Calculated properties

* Ni, (0001) film, around 8 angstroms thick, outermost nickel swapped out for copper: DFT (LDA) work function 5.32 eV
* Mn2IrGe (F-43m, no. 216), Sb incorporated on the Ge sublattice, doped with 12.5% antimony: DFT (r2SCAN) electronic DOS in a window of about ±0.4 eV centered on the Fermi energy 0.826 states/eV per atom, spin polarization P close to the Fermi level -39.64 %, total spin magnetic moment of the cell 55.4 Bohr magnetons, largest atomic spin magnetic moment 3.405 Bohr magnetons